Computed values

[SevenNet-l3i5 (machine-learned potential)] Fe-Co-Pt-Ni compound Fe2CoPt7Ni4 (space group P4mm): Hill-averaged shear modulus G_H = 79.04 GPa, VRH-averaged elastic modulus E = 206.9 GPa, elastic stiffness c11 = 338.2 GPa, elastic stiffness c12 = 94.10 GPa, elastic stiffness c13 = 145.7 GPa, elastic stiffness c33 = 201.7 GPa
[PET-OMat-S (machine-learned potential)] AuAsTe (space group C2/m), (100) surface, 17.2 Å film: surface energy γ = 0.4 J m⁻²
[r2SCAN] Ca-Zn-Al compound CaZn4Al2 (space group I4/mmm): volume = 17 A^3/atom
[HSE06] lanthanum palladium nickel antimonide La2PdNiSb2 (space group P-6m2) (remark: doubtful: it includes the strain energy of another functional's geometry): enthalpy of formation = -1.2 eV atom⁻¹